Computed values

SnSi5 (tin silicide) (space group P31m, No. 157), neutral missing silicon atom (v(Si)) (site 5 of 5), in the silicon-rich limit, using a cell of 36 atoms by PW91 (remark: doubtful: it includes the strain energy of another functional's geometry) => energy of formation 3.2 eV
MgAgAs-type GePtTi, neutral missing platinum atom (v(Pt)), 24-atom cell, μi = μi(pure element) by DFT-PBE => energy of formation 3.1 eV
alpha-lithium metagallate, neutral lithium-on-gallium antisite (Li(Ga)), 28-atom cell, μi = μi(pure element) by DFT-PBE (remark: doubtful: it includes the strain energy of another functional's geometry) => energy of formation 3.7 eV
α-trisilicon tetranitride, neutral missing silicon atom (v(Si)) (site 2 of 2), in the silicon-rich limit, using a cell of 28 atoms by DFT-PBE (remark: doubtful: it includes the strain energy of another functional's geometry) => energy of formation 11.0 eV
ScGaAlN3 (space group P3m1), neutral Ga-on-Sc antisite, 24-atom cell, from the pure elements by DFT-PBE => energy of formation 3.7 eV
AlAs3Ga5P3 (space group P1, No. 1), neutral missing phosphorus atom (v(P)) (site 2 of 3), 36-atom cell, μi = μi(pure element) by DFT-PBE (remark: doubtful: it includes the strain energy of another functional's geometry) => energy of formation 3.0 eV
SnPb3Se4 (tin lead selenide) (space group Pm-3m, No. 221), neutral missing tin atom (v(Sn)), 32-atom cell, μi = μi(pure element) by AM05 (remark: doubtful: it includes the strain energy of another functional's geometry) => energy of formation 1.3 eV
S2Se2TaW (space group P3m1, No. 156), neutral tantalum-on-tungsten antisite (Ta(W)), 24-atom cell, μi = μi(pure element) by LAK (remark: doubtful: it includes the strain energy of another functional's geometry) => energy of formation -0.9 eV
TiWAl6 (space group P4/mmm), neutral C interstitial, 32-atom cell, from the pure elements by DFT-PBE => energy of formation 1.2 eV
Sn3Si4 (tin silicide) (space group Cm, No. 8), neutral missing silicon atom (v(Si)) (site 8 of 8), in the silicon-rich limit, using a cell of 42 atoms by DFT-PBEsol => energy of formation -0.7 eV
Mg2SnGeO6 (space group R3), neutral Ge vacancy, 40-atom cell, from the pure elements by PET-OMat-S (machine-learned potential) => energy of formation 10.6 eV
LaAlO3 (space group Imma), neutral La vacancy, 40-atom cell, from the pure elements by MACE-MPA-0 (machine-learned potential) => energy of formation 11.4 eV
MoSe2Te2W (space group P3m1, No. 156), neutral selenium-on-tungsten antisite (Se(W)) (next to 6 Se), 48-atom cell, μi = μi(pure element) by MACE-MPA-0 (machine-learned potential) (remark: doubtful: it includes the strain energy of another functional's geometry) => energy of formation 3.4 eV
C5Si4Sn (space group Cm, No. 8), neutral missing silicon atom (v(Si)) (site 3 of 4), 30-atom cell, μi = μi(pure element) by SevenNet-l3i5 (machine-learned potential) => energy of formation 6.9 eV
BiRuO3 (bismuth ruthenium oxide) (space group R3c, No. 161), neutral missing oxygen atom (v(O)), 30-atom cell, μi = μi(pure element) by DFT-PBE => energy of formation 3.0 eV
AsGaInP (space group R3m, No. 160), neutral missing gallium atom (v(Ga)), 28-atom cell, μi = μi(pure element) by PET-OMat-S (machine-learned potential) => energy of formation 2.0 eV
Ru4CoNiAl6 intermetallic (space group Cmmm, No. 65), neutral missing aluminum atom (v(Al)) (8-fold site), 36-atom cell, μi = μi(pure element) by DFT-PBEsol => energy of formation 4.3 eV
AlAsGaIn2P3 (space group Amm2, No. 38), neutral missing phosphorus atom (v(P)) (next to 1 Al, 1 Ga and 2 In), 32-atom cell, μi = μi(pure element) by DFT-PBEsol => energy of formation 2.7 eV
yttrium monoaluminate (space group Imma, No. 74), neutral aluminum-on-yttrium antisite (Al(Y)), 40-atom cell, μi = μi(pure element) by DFT-r2SCAN => energy of formation 4.0 eV
cubic Laves phase Rh2Y, neutral missing yttrium atom (v(Y)), in the rhodium-rich limit, using a cell of 24 atoms by DFT-PBEsol => energy of formation 1.1 eV
Hf2ZrTiS8 (hafnium zirconium titanium sulfide), neutral missing sulfur atom (v(S)) (next to 1 Hf and 2 Ti) in a sheet, 36-atom cell, μi = μi(pure element) by MACE-MPA-0+D3(BJ) (machine-learned potential) => energy of formation 2.0 eV
Ge9Si (space group Cm, No. 8), neutral silicon-on-germanium antisite (Si(Ge)) (site 2 of 9), in the silicon-rich limit, using a cell of 30 atoms by DFT (LDA) (remark: doubtful) => energy of formation 0.1 eV
iron diantimonide (space group I4/mcm, No. 140), neutral antimony-on-iron antisite (Sb(Fe)), in the iron-rich limit, using a cell of 24 atoms by DFT-PBEsol => energy of formation 2.0 eV
MoSi2C3 (space group P3m1), neutral Cu interstitial, 24-atom cell, from the pure elements by optB86b-vdW (remark: doubtful: it includes the strain energy of another functional's geometry) => energy of formation 2.7 eV